DFT results

[DFT (r2SCAN)] amorphous InGaZnO_x (In/Ga/Zn molar ratio 1/4/1), O atom (bonded to 1 In and 2 Ga; 2.40 Å from the defect) at interstitial H (charge -1; as a hydroxyl; nearest metals Ga at 2.4 Å, Ga at 2.4 Å, Ga at 2.5 Å, In at 2.7 Å and In at 2.9 Å) (remark: such values missed their lab check; a learned potential made the glass; metals trap two of the electrons, and in HSE06 such forms are almost never as stable as charge +1; includes a lasting rearrangement of the glass): ¹⁷O C_Q = 5.92 MHz, asymmetry parameter η of the electric field gradient tensor = 0.38
[r²SCAN+rVV10] free-standing (101) slab of tetragonal (P42/nmc) HfO2 with 6 cation layers, indexed on a 3.6 × 3.6 × 5.2 Å cell, bare, doped with 1 Ti for Hf per 45 Å² cell, dopants in the middle layers (remark: not checked against measurements): solution energy E_sol referenced to rutile-phase TiO2 and monoclinic HfO2 = 0.189 eV per Ti, abs. change in face-to-face E_vac offset (doped vs. undoped) = 0.01 eV
[DFT (PBEsol)] fcc Cu, Ru at a substitutional site (Ru_{Cu}) (remark: this method missed its lab check): ΔE^f (hydrostatic, ΔV/V0 = -1.5%) = 49 meV, ΔE^f (hydrostatic, ΔV/V0 = +1.5%) = -44 meV, ΔEf at -2% biaxial strain in the (111) plane = 84 meV, ΔEf at +2% biaxial strain in the (111) plane = -72 meV, ΔEf at -1% strain under uniaxial stress along [100] = 3 meV, ΔEf at +1% strain under uniaxial stress along [100] = -7 meV
[DFT (LDA)] ZnO in the flat-layer P6_3/mmc-type hexagonal structure (planarity imposed), 75% of cation sites occupied by Mg, fully relaxed Mg36Zn12O48 supercell, one special quasi-random structure (remark: not checked against measurements): a = 3.439 angstrom, unit-cell parameter c = 4.187 angstrom
[TASK] an O vacancy near the interface of Al2O3 on 4H-SiC(0001), 0.5 Å into the amorphous Al2O3 from interface 2, the C face, (000-1), of 4H-SiC against Al2O3, at a site bonded to 1 Al + 1 C (remark: one site in one model; not converged with the cell's size; the same calculation in HSE06 missed its lab check): position of the 0/-2 charge transition level relative to the valence-band maximum of 4H-SiC = 0.80 eV
[r²SCAN+rVV10] magnesium- and silicon-codoped wurtzite Al0.67Sc0.33N, with 8.33% and 8.33% of cation sites occupied, respectively, no applied stress, one SQS realization with cell contents Al24Sc16Si4Mg4N48, uniformly poled (one domain) (remark: not checked against measurements): 33 component of the piezoelectric stress tensor e = 2.62 C m⁻², 31 component of the piezoelectric stress tensor e = -0.72 C m⁻², 15 component of the piezoelectric stress tensor e = -0.25 C m⁻², substrate-clamped piezoelectric coefficient (e31,f) = -2.52 C m⁻²
[detailed balance with unit sticking on rev-vdW-DF2] adsorbed TiBr3 on N/Ti-terminated TiN(100) (remark: this method missed its lab check on binding energies): common logarithm of the desorption rate coefficient k_des in s⁻¹ at 200 °C = -17.0, common logarithm of the desorption rate coefficient k_des in s⁻¹ at 300 °C = -10.9, common logarithm of the desorption rate coefficient k_des in s⁻¹ at 400 °C = -6.7
[LAK on r²SCAN geometries] amorphous InGaZnO_x (In/Ga/Zn molar ratio 4/2/3), O atom (bonded to 3 In and 1 Zn; 2.87 Å from the defect) at an O vacancy holding two H (charge +2; as one H on metal and a hydroxyl; the missing O was bonded to 2 In and 2 Ga; nearest metals Ga at 1.8 Å, Ga at 2.2 Å, In at 2.4 Å, In at 2.5 Å and Zn at 3.5 Å) (remark: such values missed their lab check; a learned potential made the glass): ¹⁷O C_Q = -2.06 MHz
[rev-vdW-DF2] adsorbed CHCHCHCCH on the Si-terminated (011) surface of MnP-type RhSi (axis convention b < a < c) (remark: this method missed its lab check): formation energy with CH4(g) and H2(g) as reference states = 6.21 eV
[LC-ωPBE-D3(BJ)/SMD//B3LYP-D4] the aqueous cleavage of the Si-O bond of Si(OH)2-O in the ring Si(OH)2O(Si(OH)2O) (a cluster model of strained SiO2) by OH⁻, 3 further explicit waters, etchant at 1 mol/L, associative path (remark: this method missed its lab check; the change with temperature is unreliable): per-bond log10 TST rate (rate in s⁻¹) for 1 M etchant at T = 80 °C = 7.0
[hybrid DFT (HSE06)] InGaZnO4 in P2/m, Sn on Ga's site next to a vacancy of Zn, Ga and Zn ordered in rows, charge 0, spin 1/2, about C1 symmetry, nucleus: Zn with 4 O at 1.96 to 2.01 Å, 4.4 Å from the atom with the most spin (remark: this charge is never the stable one): eQV_zz/h (⁶⁷Zn) = 6.08 MHz, ηQ = 0.32, site spin magnetisation (Voronoi-cell integration) = 0.002 electrons, PAW-sphere s spin population of the atom = -0.001 electrons, d-projected spin magnetization within the atom's PAW sphere = 0.002 electrons
[ωB97M-V//ωB97X-D3(BJ)] gas-phase dissociative ionization e⁻ + C5Me5 → C9H12 (SMILES CC1=C(C)C(C)=C(C)[C]1) + CH3⁺ + 2 e⁻, parent molecule: pentamethylcyclopentadienyl radical (remark: not checked against measurements): thermochemical threshold at 0 K = 14.28 eV